DFT results

| Crystal | Space group | Case | Functional | Remark | Result |
|---|---|---|---|---|---|
| LuF3 | P-3m1 | (11-20) surface, 3.9 Å film | GGA-PBE | - | electron affinity 2.20 eV |
| In2NP(11-20) surface | P3m1 | 5.7 Å film | PBE+D3(BJ) | doubtful: it includes the strain energy of another functional's geometry | surface energy 0.78 J/m² |